DFT results

We ran HSE06 on a film, in (11-20) orientation, of ScInS<sub>2</sub> (~7 Å thick, indexed on the ordered crystal's axes) and found that its conduction band minimum below the vacuum level is 3.81 eV. We ran HSEsol on the La<sub>2</sub>MnNiO<sub>6</sub>(010) surface (P2<sub>1</sub>/c) (slab thickness = 8.1 Å) and found that its conduction band minimum below the vacuum level is 4.28 eV. When the Na<sub>2</sub>HgSnSe<sub>4</sub>(100) surface (I-4) (slab thickness = 6.7 Å) is calculated with HSE06, the conduction band minimum below the vacuum level is 3.45 eV. When the MgCdHg<sub>3</sub>Te<sub>5</sub>(010) surface (Imm2) (slab thickness = 9.2 Å) is calculated with r2SCAN, the conduction band minimum below the vacuum level is 4.15 eV. We ran r2SCAN+SOC on the Ga<sub>3</sub>B<sub>2</sub>NP<sub>4</sub>(11-20) surface (R3m) (slab thickness = 3.4 Å) and found that its conduction band minimum below the vacuum level is 3.79 eV. We ran TASK on the BeCdSe<sub>2</sub>(010) surface (Pna2<sub>1</sub>) (slab thickness = 11.9 Å) and found that its conduction band minimum below the vacuum level is 2.60 eV. We ran r2SCAN on the ilmenite-type zinc metastannate(0001) surface (slab thickness = 18.7 Å) and found that its conduction band minimum below the vacuum level is 4.65 eV. When the (10-10) surface of Cs2KI3 (P-3m1) (13.6 Å film) is calculated with rVV10, the conduction band minimum below the vacuum level is 2.69 eV. We ran PBEsol on a two-dimensional crystal of Bi<sub>2</sub>O<sub>2</sub>BrI (remark: doubtful) and found that its conduction band minimum below the vacuum level is 4.92 eV. When a film, in (110) orientation, of SrSiAs<sub>2</sub> (ca. 10 Å thick, in the ordered crystal's own setting, outermost As sites occupied by Bi) is calculated with PBEsol, the conduction band minimum below the vacuum level is 3.50 eV. When the BaMo<sub>2</sub>F<sub>8</sub>(010) surface (Immm) (slab thickness = 12.5 Å) is calculated with HSEsol (remark: not the ground state), the conduction band minimum below the vacuum level is 3.15 eV. When a two-dimensional crystal of Bi<sub>2</sub>Sb<sub>2</sub>STe<sub>5</sub> (Cm) (1 monolayer) is calculated with rev-vdW-DF2, the conduction band minimum below the vacuum level is 4.61 eV. When a sheet of 3R-WS2 (R3m) (1 layer) is calculated with rev-vdW-DF2, the conduction band minimum below the vacuum level is 4.04 eV. When the (100) surface of Ba2HgSb2 (Cmc21) (4.9 Å film) is calculated with HSE06, the conduction band minimum below the vacuum level is 1.46 eV. We ran TASK on a two-dimensional crystal of arsenic dioxide (Pnma) (2-layer) and found that its conduction band minimum below the vacuum level is 4.29 eV. We ran r2SCAN on a two-dimensional crystal of Hf<sub>3</sub>Zr<sub>2</sub>S<sub>8</sub>Te<sub>2</sub> and found that its conduction band minimum below the vacuum level is 5.02 eV. When the PbSn<sub>2</sub>Se<sub>2</sub>Te(11-20) surface (P3m1) (slab thickness = 6.5 Å) is calculated with MS-B86bl, the conduction band minimum below the vacuum level is 3.84 eV. When a film, in (010) orientation, of calcium magnesium oxide (roughly 9 angstroms thick) is calculated with HSEsol, the conduction band minimum below the vacuum level is 1.03 eV. When the (11-20) surface of Ge3Si2C (P3m1) (9.2 Å film) is calculated with HSE06, the conduction band minimum below the vacuum level is 4.41 eV. We ran r2SCAN+D4 on the (11-20) surface of AgTlO2 (R-3m) (3.4 Å film) and found that its conduction band minimum below the vacuum level is 4.72 eV. We ran PBEsol on the (010) surface of Ba3MgGe2 (Ibam) (15.3 Å film) and found that its conduction band minimum below the vacuum level is 1.94 eV. When a two-dimensional crystal of 1T-hafnium diselenide (P-3m1) (2-layer) is calculated with rev-vdW-DF2, the conduction band minimum below the vacuum level is 5.21 eV. When the (100) surface of AgHg2AlS4 (I-42m) (8.6 Å film) is calculated with HSE06, the conduction band minimum below the vacuum level is 4.46 eV. We ran N12-SX on a film, in (110) orientation, of K<sub>2</sub>Li<sub>2</sub>SnTe<sub>4</sub> (~9 Å thick, indexed on the ordered crystal's axes) and found that its conduction band minimum below the vacuum level is 3.64 eV.